Simulation summary

[mBEEF] intermetallic Co₃RuCu₂Al₆ (I4mm, no. 107) (remark: doubtful: it includes the strain energy of another functional's geometry): energy of mixing from Ru2CuAl3 and Co2CuAl3 in the P4/mmm structure = 3.732 meV/atom